First-principles data

With ωB97M-V/C-PCM//B3LYP-D4, we obtain for Si-N cleavage in SiH(NH2)2-NHSiH3 (cluster model of H-rich nitride or polysilazane, water as reactant and solvent, assisted by H3PO4) (3 further explicit waters, etchant at 1 mol/L, an alternative to the lowest path found, associative path) (remark: this method missed its lab check; rough, as a constrained structure stands in for a saddle; ωB97M-V's Si-N barriers are far below those from measured etch rates) a maximum Gibbs energy rise from the reactants or any minimum to a later transition state at 25 °C of 56.9 kJ mol⁻¹.

With LC-ωPBE-D3(BJ)/SMD//B3LYP-D4, we obtain for the aqueous cleavage of the Si-O bond of Si(OH)2-O in the ring Si(OH)2O(Si(OH)2O)3 (a cluster model of SiO2) by water (3 further explicit waters, in pure water, associative path) (remark: this method missed its lab check) a maximum Gibbs energy rise from the reactants or any minimum to a later transition state at 25 °C of 80.8 kJ mol⁻¹ and a decadic logarithm of the Eyring–Polanyi rate per bond in s⁻¹ at 25 °C in neat water of -1.4.

Calculations on the cleavage of the Si–N bond of the silicon nitride cluster model Si(OH)3-N(SiH3)2 by H2SO4 in aqueous solution (3 further explicit waters, etchant at 1 mol/L, its parts already together, associative path) with ωB97M-V/C-PCM//B3LYP-D4 (remark: this method missed its lab check; ωB97M-V's Si-N barriers are far below those from measured etch rates) yield a maximum Gibbs energy rise from the reactants or any minimum to a later transition state at 25 °C of 28.4 kJ mol⁻¹ and a log10 of the per-bond transition state theory rate in s⁻¹ at 25 °C with 1 M preformed etchant complex of 7.8.

With ωB97M-V/C-PCM//B3LYP-D4, we obtain for hydrolytic cleavage of the tin–oxygen bond of the SnO2 model compound Sn(OH)3-OSn(OH)3 by H2O in an aqueous medium (no further explicit waters, etchant at 1 mol/L, hydrolysis) (remark: this method missed its lab check; the metal has fewer neighbors than in many solids, so may react far more easily than its film; the metal may hold too few waters; ωB97M-V's barriers on metals are below measured ones; forms with a further bridge, which can be much lower, were left out) a maximum Gibbs energy rise from the reactants or any minimum to a later transition state at 25 °C of 45.9 kJ mol⁻¹ and a decadic logarithm of the Eyring–Polanyi rate per bond in s⁻¹ at 25 °C in neat water of 4.8.

With DLPNO-CCSD(T)/CBS//B3LYP-D4 plus ωB97M-V/SMD solvation, we obtain for the aqueous cleavage of the Si-Cl bond of SiCl(OH)2-Cl by HF2⁻ (3 further explicit waters, etchant at 1 mol/L, associative path) (remark: this method missed its lab check) a maximum Gibbs energy rise from the reactants or any minimum to a later transition state at 25 °C of 37.5 kJ mol⁻¹ and a log10(k_Eyring/s⁻¹) per bond at 25 °C with 1 mol/L etchant of 6.2.

Calculations on the aqueous cleavage of the Si-Si bond of Si(NH2)3-SiH3 (a cluster model of silicon-rich nitride) by HF (3 further explicit waters, etchant at 1 mol/L, an alternative to the lowest path found, associative path) with DLPNO-CCSD(T)/CBS//B3LYP-D4 plus ωB97M-V/SMD solvation (remark: this method missed its lab check) yield a maximum Gibbs energy rise from the reactants or any minimum to a later transition state at 25 °C of 81.3 kJ mol⁻¹.

Calculations on Si-Si bond cleavage in SiH2(OH)-Si(OH)3 (a cluster model of silicon) by OH⁻ in aqueous solution (3 further explicit waters, etchant at 1 mol/L, associative path) with DLPNO-CCSD(T)/CBS//B3LYP-D4 plus ωB97M-V/SMD solvation (remark: this method missed its lab check) yield a maximum Gibbs energy rise from the reactants or any minimum to a later transition state at 25 °C of 56.2 kJ mol⁻¹ and a log10(k_Eyring/s⁻¹) per bond at 25 °C with 1 mol/L etchant of 2.9.

Calculations on the aqueous cleavage of the Si-Si bond of Si(BH3⁻)(SiH3)(OH)-SiH3 (a cluster model of silicon with boron) by HF (3 further explicit waters, etchant at 1 mol/L, direct path with no adduct) with ωB97M-V/SMD//B3LYP-D4 (remark: this method missed its lab check) yield a maximum Gibbs energy rise from the reactants or any minimum to a later transition state at 25 °C of 97.2 kJ mol⁻¹, a log10(k_Eyring/s⁻¹) per bond at 25 °C with 1 mol/L etchant of -4.2 and a dilute-limit log k at 25 °C (k = second-order Eyring rate constant per bond in M⁻¹ s⁻¹) of -4.2.

With r²SCAN-D4/SMD//B3LYP-D4, we obtain for the aqueous cleavage of the Si-O bond of Si(OH)F2-OSi(OH)3 (a cluster model of SiO2) by HF2⁻ (3 further explicit waters, etchant at 1 mol/L, associative path) (remark: this method missed its lab check) a maximum Gibbs energy rise from the reactants or any minimum to a later transition state at 25 °C of 46.0 kJ mol⁻¹ and a log10(k_Eyring/s⁻¹) per bond at 25 °C with 1 mol/L etchant of 4.7.

With r²SCAN-D4/SMD//B3LYP-D4, we obtain for the aqueous cleavage of the Ge-Sn bond of GeF3-SnH3 (a cluster model of GeSn) by OH⁻ (3 further explicit waters, etchant at 1 mol/L, associative path) (remark: this method missed its lab check) a maximum Gibbs energy rise from the reactants or any minimum to a later transition state at 25 °C of 88.3 kJ mol⁻¹ and a log10(k_Eyring/s⁻¹) per bond at 25 °C with 1 mol/L etchant of -2.7.

Calculations on the aqueous cleavage of the Si-Ge bond of SiH3-GeH3 (a cluster model of SiGe) by HF2⁻ (3 further explicit waters, etchant at 1 mol/L, associative path) with r²SCAN-D4/SMD//B3LYP-D4 (remark: this method missed its lab check; ωB97M-V's barriers for Ge and SiGe are far above those from measured etch rates) yield a maximum Gibbs energy rise from the reactants or any minimum to a later transition state at 25 °C of 73.3 kJ mol⁻¹ and a log10(k_Eyring/s⁻¹) per bond at 25 °C with 1 mol/L etchant of -0.1.

With LC-ωPBE-D3(BJ)/SMD//B3LYP-D4, we obtain for aqueous Ge-H bond breaking on germanium (Ge(GeH3)2F-H cluster) with HF as the etching species (3 further explicit waters, etchant at 1 mol/L, an alternative to the lowest path found, direct path with no adduct) (remark: this method missed its lab check; ωB97M-V's barriers for Ge and SiGe are far above those from measured etch rates) a maximum Gibbs energy rise from the reactants or any minimum to a later transition state at 25 °C of 130.3 kJ mol⁻¹.

With ωB97M-V/SMD//B3LYP-D4, we obtain for the aqueous cleavage of the Sn-O bond of Sn(CH3)(OH)2-OSn(OH)2CH3 (a cluster model of a tin-oxo resist) by water (3 further explicit waters, in pure water, hydrolysis) (remark: this method missed its lab check; the metal has fewer neighbors than in many solids, so may react far more easily than its film; the metal may hold too few waters; ωB97M-V's barriers on metals are below measured ones; forms with a further bridge, which can be much lower, were left out) a maximum Gibbs energy rise from the reactants or any minimum to a later transition state at 25 °C of 19.9 kJ mol⁻¹ and a decadic logarithm of the Eyring–Polanyi rate per bond in s⁻¹ at 25 °C in neat water of 9.3.

With PBE0-D3(BJ)/SMD//B3LYP-D4, we obtain for the aqueous cleavage of the Ti-N bond of Ti(NH2)3-NHTi(NH2)3 (a cluster model of a nitrogen-rich nitride of Ti) by H2O2 (keeping its O-O bond) (3 further explicit waters, etchant at 1 mol/L, an alternative to the lowest path found, a path on which the metal first binds the new group) (remark: this method missed its lab check; the metal has fewer neighbors than in many solids, so may react far more easily than its film; the metal may hold too few waters; ωB97M-V's barriers on metals are below measured ones; forms with a further bridge, which can be much lower, were left out) a maximum Gibbs energy rise from the reactants or any minimum to a later transition state at 25 °C of 46.3 kJ mol⁻¹.

With LC-ωPBE-D3(BJ)/SMD//B3LYP-D4, we obtain for H3O⁺-mediated hydrolytic rupture of the Ta–N bond of the oxidized tantalum nitride surface model TaO(OH)2-NHTaO(OH)2 in aqueous acid (3 further explicit waters, etchant at 1 mol/L, hydrolysis) (remark: this method missed its lab check; the metal has fewer neighbors than in many solids, so may react far more easily than its film; the metal may hold too few waters; ωB97M-V's barriers on metals are below measured ones; forms with a further bridge, which can be much lower, were left out) a maximum Gibbs energy rise from the reactants or any minimum to a later transition state at 25 °C of 46.2 kJ mol⁻¹ and a log10(k_Eyring/s⁻¹) per bond at 25 °C with 1 mol/L etchant of 4.7.

With ωB97M-V/SMD//B3LYP-D4, we obtain for the aqueous cleavage of the Al-O bond of [Al(OH)3-OSi(OH)3]⁻ (a cluster model of a silicate of Al) by H2O2 (keeping its O-O bond) (3 further explicit waters, etchant at 1 mol/L, an alternative to the lowest path found, a path on which the metal first binds the new group) (remark: this method missed its lab check; the metal has fewer neighbors than in many solids, so may react far more easily than its film; the metal may hold too few waters; ωB97M-V's barriers on metals are below measured ones; forms with a further bridge, which can be much lower, were left out) a maximum Gibbs energy rise from the reactants or any minimum to a later transition state at 25 °C of 83.3 kJ mol⁻¹.